{"formula": "vacancy-ordered double perovskite Rb2PtCl6", "sg": "Fm-3m", "experimental value": "a = 9.88 Å (K2PtCl6 type), density = 3.86 g/cm³", "xc": "DFT-r2SCAN", "a-axis lattice constant [Å]": 9.987, "crystal density [g/cm³]": 3.859, "average distance from each atom to its closest neighbor [Å]": 2.602, "minimum first-shell coordination distance d_min of Pt [Å]": 2.335, "d_max from Pt to its first coordination shell [Å]": 2.335}
{"formula": "In₈As₇Sb", "sg": "R3", "case": "uniaxial strain ∥ [112̄0]: -3%", "xc": "PBE0", "calculated E_g^dir [eV]": 0.646}
{"formula": "KCu4As3", "sg": "P4/mmm", "xc": "PET-OMat-S (machine-learned potential)", "ΔH_f [eV/atom]": -0.09}
{"formula": "In₄BAs₃Sb₂", "sg": "Cm", "case": "biaxial ε_∥ = +1%, (001) plane", "xc": "SG4", "cell volume per atom [Å^3/atom]": 27.1}